Computed values

r²SCAN+rVV10 gives strontium-doped tetragonal ZrO2 (space group P42/nmc) with Sr on 3.12% of its cation sites and compensating vacancies on 1.56% of its O sites (clamped to the polar phase's (111) plane at -2% biaxial strain, in its own lowest orientation, one quasi-random Zr31SrO63 cell) an average Z*_Born(Sr) of 2.61 e, an average Z*_Born(Zr) of 5.39 e and an average Z*_Born(O) of -2.69 e.
HSE06 ΔSCF on r²SCAN geometries predicts that an O atom (neighbours Zn at 1.96 Å (which has 4 O), In at 2.02 Å (5 O), In at 2.14 Å (6 O)) in non-crystalline In-Zn oxide of metal composition In:Zn = 1:1 (defect-free, quenched sample 1) (remark: not checked against measurements; a learned potential made the glass) has an O 1s core-level binding energy shift relative to the O average in the defect-free film of -0.33 eV.
BEEF-vdW on rev-vdW-DF2 geometries gives an ordered monolayer of the thiol C8H18S (R-SH → RS* + H*, R = octyl, H* on a surface anion) on bare wurtzite ZnO(10-10) (remark: this kind of calculation missed its lab check) a surface coverage that minimizes the energy per molecule (out of 2.98, 3.98 and 4.47) of 2.98 molecules/nm².
harmonic transition-state theory on optB88-vdW//rev-vdW-DF2 predicts that CH2CHCCH* → CHCHCCH* + H* on Ru(10-11) (remark: the same calculation in rev-vdW-DF2 missed its lab check on barriers) has a log10(kf/s⁻¹) at 200 °C of 10.4, a log10(kf/s⁻¹) at 300 °C of 10.9, a log10(kf/s⁻¹) at 400 °C of 11.2, a log10 of the reverse reaction rate per site in s⁻¹ at unit coverages and 300 °C of 7.2 and a log₁₀ of the surface reaction probability per collision from the gas phase at 300 °C of 0.0.
B3LYP-D4/C-PCM with no outer waters gives [Bi(SO4)(H2O)6]⁺(aq) (capped trigonal prismatic, singlet, ligand bound by 1 sulfuryl O; ligand, in any protonation state: sulfate) a bond length from Bi to the ligand's sulfuryl O of 2.311 Å, a shortest Bi–O(water) distance of 2.425 Å and a d_max(Bi–OH2) of 2.608 Å.
ωB97M-V//ωB97X-D3(BJ) predicts that gaseous NbF4(PH3) (name: tetrafluoro(phosphine)niobium) (remark: not checked against measurements) has an adiabatic IE of 7.41 eV.
r²SCAN+rVV10 predicts that the reaction Ga (second layer) + Si (top layer) → Ga (top layer) + Si (second layer) (direct exchange between the top two layers; the two bonded atoms swap places directly, with no adatom or vacancy to help) on bare Si(001)-(2×1) surface, biaxial strain +3.0% (2.51 nm² cell) (remark: not checked against measurements; a bare dimer is flat rather than buckled in some state; on this stretched face a flat dimer may be lower; other bonds change too) has an E_rxn of -0.54 eV.
PBE0-D3(BJ)/SMD//B3LYP-D4 gives the breaking of the Y-O bond by aqueous F⁻ in yttrium silicate modeled as the cluster Y(OH)2(H2O)-OSi(OH)3 (3 further explicit waters, etchant at 1 mol/L, a path on which the metal first binds the new group) (remark: this method missed its lab check; includes the metal's uptake of water; the metal may hold too few waters; forms with a further bridge, which can be much lower, were left out) a G(reactant complex) − G(separated reactants) at 25 °C of -29.9 kJ mol⁻¹, a Gibbs free energy of the first transition state (Y-F bond formation) relative to the separated reactants at 25 °C of -6.6 kJ mol⁻¹, a ΔG(INT1) at 25 °C relative to separated reactants (scissile bond intact, incoming non-water ligand coordinated to the metal) of -45.9 kJ mol⁻¹, a TS2 free energy vs. free reactants (2 H transfers, 25 °C) of -29.8 kJ mol⁻¹, a Gibbs energy of the 2nd intermediate with respect to the infinitely separated reactants at 25 °C (bond retained, new group other than water coordinated to the metal) of -25.9 kJ mol⁻¹ and a relative Gibbs energy of the post-reaction complex (25 °C, separated reactants as zero) of -19.5 kJ mol⁻¹.
PBE0-D3(BJ) predicts that the gas-phase reaction Si(nPr)4 → SiH(nPr)3 + propene has a transition-state imaginary wavenumber (magnitude) of 789 cm-1, a TS C-H bond distance (cleaving bond) of 1.434 Å, a TS Si-C bond distance (cleaving bond) of 2.292 Å and a r‡(Si···H), forming of 1.622 Å.
transition-state theory on ωB97M(2)//PBE0-D3(BJ) predicts that the gas-phase reaction Mo(OMe)6 + NH3 → Mo(NH2)(OMe)5 + MeOH (remark: not checked against measurements; the barrier from the reactants' complex may be much higher) has a base-10 logarithm of the per-molecule reaction rate in s⁻¹ at 200 °C and p(co-reactant) = 100 Pa of -8.2, a base-10 logarithm of the per-molecule reaction rate in s⁻¹ at 300 °C and p(co-reactant) = 100 Pa of -6.5 and a base-10 logarithm of the per-molecule reaction rate in s⁻¹ at 400 °C and p(co-reactant) = 100 Pa of -5.2.
HSE06 + Boltzmann transport with a constant mean free path gives TlHg (No. 221) (r2SCAN structure) (remark: the same calculation in r2SCAN missed its lab check) a Hall carrier concentration nH at 295 K (from the magnitude of the mean RH) of 2.40 ×10²² cm⁻³ and a Hall mobility per nm of mean free path at 295 K of 2.92 cm²/Vs.
DFT-PBEsol predicts that polar orthorhombic (Pca21) ZrO2 with Sc on 6.25% of the cation sites and compensating vacancies on 1.56% of the O sites ((001) film at -1% biaxial strain, one quasi-random Zr30Sc2O63 cell, single domain, axis 1 the long one and 3 along the polarization as counted from fluorite) (remark: not checked against measurements) has a C11 of 385 GPa, a C22 of 374 GPa, a C33 of 382 GPa, a C23 of 136 GPa, a C13 of 125 GPa and a C12 of 168 GPa.
DFT-r2SCAN predicts that an O atom (bonded to 3 In at 2.05 to 2.09 Å) in amorphous InGaZnO4 (defect-free, quenched sample 2) (remark: such values missed their lab check; a learned potential made the glass) has a C_Q (e²qQ/h) of ¹⁷O of 4.95 MHz and a η (EFG) of 0.10.
ωB97M-V/SMD//B3LYP-D4 with no outer waters and a literature proton hydration energy gives the dissociation of [Co(C2H5O7P2)(H2O)4]⁻ into [Co(C2H4O7P2)(H2O)4]²⁻ and H⁺ in water (ligand, in any protonation state: 1-hydroxyethane-1,1-diphosphonate) (remark: this method missed its lab check; the method's mean absolute error on like measurements is 4.1 log units) a pKa value at 25 °C of 9.1 and a standard reaction free energy ΔG° at 25 °C of 51.8 kJ mol⁻¹.
rev-vdW-DF2 gives the transition-state structure for Si diffusing into Al3Sc(111) (Al/Sc termination) (1.1 Si atoms/nm², between its most stable site on the surface and that up to 2.15 Å deep) (remark: the saddle leads to a state with a displaced host atom) a ν⊥(Si) (lower of two modes perpendicular to the path, fixed host) of 197 cm-1 and a higher of the two Si vibrational frequencies perpendicular to the path (host atoms fixed) of 303 cm-1.
DFT-HSE06 predicts that a stack of monoclinic HfO2(010) between Pt(111) electrodes (interface 2) (remark: one small model of the interface; run without spin; this method failed its lab check) has an E_CBM(oxide) − EF of 2.59 eV.
r²SCAN+rVV10 predicts that one Ga atom on defect-free freestanding single-layer 1H-WSe2 (where it lands, in a periodic sheet of 81 atoms) (remark: the spin state depends on the k-mesh) has a HOMO energy relative to the vacuum level on the atom's side of -3.50 eV and a lowest unoccupied molecular orbital (LUMO) energy with respect to the vacuum on the atom's side of the sheet of -3.41 eV.
PBEsol on rescaled r²SCAN geometries (VASP) predicts that hydrogen interstitial at a coherent twin boundary (CTB) lying on (111) in Al (aluminum) (No. 225) (relative to its lowest site in the bulk) (remark: not checked against measurements) has a segregation energy at a site with 3 aluminum neighbours, 0.5 Å from the fault centre of -0.044 eV.
ωB97M-V//r²SCAN+rVV10 gives the reaction N-H* + Mo(NtBu)2(NMe2)2 → N-Mo(NtBu)2(NMe2)* + HNMe2 (Mo(NtBu)2(NMe2)2 = bis(tert-butylimido)bis(dimethylamido)molybdenum) on AlN(0001), with NH2 on three in four of the top Al atoms and NH3 on the rest (1.00 nm² cell) (remark: not checked against measurements; the gaseous product is hardly bound there; the polar slab has an unscreened field) a ΔE_rxn (separated reactants → adsorbed products) of 0.10 eV.
r²SCAN+rVV10 gives Hf0.5Zr0.5O2 in the orthorhombic Pbcn structure with 6.25% Ce substitution on the cation sublattice (stress-free, one quasi-random Hf15Zr15Ce2O64 cell) a shortest pseudocubic lattice parameter of 5.002 Å, an intermediate pseudocubic lattice constant of 5.209 Å and a largest pseudocubic lattice parameter of 5.664 Å.
r²SCAN-D4//ωB97X-D3(BJ) predicts that the gas-phase dissociative ionization e⁻ + NsBu2 → CH3CH2CHNCH(CH3)CH2CH3 + CH3⁺ + 2 e⁻ (parent molecule: di-sec-butylaminyl radical) (remark: not checked against measurements) has a thermodynamic threshold (T = 0 K) of 10.97 eV.
DFT-HSE06 gives K_i in h-boron nitride (No. 194) (remark: a lower state may be missing; the host's gap may be too narrow; this method missed its lab check) a (+1/0) charge transition level above the VBM of 5.08 eV and a (+1/0) charge transition level below the CBM of 0.44 eV.
PBE0-D3(BJ) on r²SCAN+rVV10 geometries predicts that the reaction Si-CH3 + H2 → Si-H + CH4 of one molecule with one Si-CH3 bond in hydrogenated amorphous silicon carbonitride (SiCN:H) with 39% H (modelled as Si36N22C28H54) (at one 1.85 Å bond picked for a low product, with the attacked Si bonded to 2 N and 2 C, and the leaving C to 3 H and 1 Si at angles of 108°, 110° and 114° to the bond) (remark: barely checked against measurements; the glass is a bond-switching model; other bonds change too; probably about 0.2 eV too low, to judge by coupled cluster on molecules) has a transition state energy ETS (referenced to the free gas and pristine glass) of 2.75 eV and an Ea (from the molecule's lowest state next to the bond) of 2.84 eV.
transition-state theory on r²SCAN+rVV10 gives dicarbonyl(cyclopentadienyl)(ethyl)ruthenium adsorbed on a-Al2O3 with a surface OH coverage of 7.2 per nm² (1.11 nm² cell) (remark: not checked against measurements; includes a surface proton's move; one patch of a glass that a learned potential made; the slab has a lower form) an Arrhenius activation energy for molecular desorption (250 °C) of 0.87 eV, a log10 of the desorption prefactor of the molecularly adsorbed species in s⁻¹ at 250 °C of 18.5, a log10[k_des,mol (s⁻¹)] at 150 °C of 8.2, a log10[k_des,mol (s⁻¹)] at 250 °C of 10.2, a log10[k_des,mol (s⁻¹)] at 350 °C of 11.5 and a log10[k_des,mol (s⁻¹)] at 450 °C of 12.4.
r²SCAN+rVV10 predicts that zincblende GaN with 33.3% Lu cation substitution (stress-free, one quasi-random Ga32Lu16N48 cell) (remark: not checked against measurements) has an a-axis lattice parameter of 4.689 Å.
ωB97M-V/C-PCM//B3LYP-D4 predicts that the aqueous cleavage of the Ge-O bond of Ge(OH)3-OGeH3 (a cluster model of GeO2) by HF2⁻ (3 further explicit waters, etchant at 1 mol/L, associative path) (remark: this method missed its lab check; the change with temperature is unreliable) has a log10 k (Eyring, per bond, k in s⁻¹, 80 °C, 1 M etchant) of 6.0.
CCSD(T) with measured sublimation enthalpies and rev-vdW-DF2's formation energy of the solid gives the reaction 3 Rh(CH2CHCH2)3(g) + 2 Si2H6(g) → Rh3Si4(s) + 9 CH3CHCH2(g) + 3/2 H2(g) a reaction enthalpy ΔH at T = 298 K of -12.19 eV.
PBE0-D3(BJ)//ωB97X-D3(BJ) gives the OH⁻ + CF3CO fragmentation channel in DEA to gaseous CF3COOH (parent molecule: trifluoroacetic acid) (remark: not checked against measurements) a thermodynamic threshold (T = 0 K) of 3.06 eV.
r²SCAN-D4/SMD//B3LYP-D4 gives the Si-Si bond-breaking attack of HF2⁻(aq) on the SiH2(SiH3)-SiH3 cluster model of silicon (3 further explicit waters, etchant at 1 mol/L, associative path) (remark: this method missed its lab check; the change with temperature is unreliable; rough, as its top isn't a saddle) a log10 k (Eyring, per bond, k in s⁻¹, 80 °C, 1 M etchant) of -4.5.
r²SCAN + Boltzmann transport gives Ga2InAu2 (No. 194) (remark: this method missed its lab check) an a-axis phonon-limited resistivity at 295 K of 9.45 μΩ-cm, a phonon-limited electrical resistivity along c at 295 K of 21.7 μΩ-cm and a direction-averaged phonon-limited resistivity at 295 K of 11.6 μΩ-cm.
optB88-vdW//rev-vdW-DF2 gives BH3 adsorbed on W(110) (remark: the same calculation in rev-vdW-DF2 missed its lab check) an adsorbate binding energy (negative = attractive) of -2.96 eV.
ωB97M-V//ωB97X-D3(BJ) gives gaseous CF3CF2CH3 (name: 1,1,1,2,2-pentafluoropropane) (remark: the ion is at best metastable) a C 2p weight in the added electron's orbital for the strongly elongated anion of 51 %, a F 2p weight in the added electron's orbital for the strongly elongated anion of 33 %, a H 1s weight in the added electron's orbital for the strongly elongated anion of 6 %, a share of the extra electron's orbital in the much stretched anion that lies outside the free atoms' occupied shells of 5 % and a root-mean-square radius of the extra electron's orbital in the much stretched anion of 1.6 Å.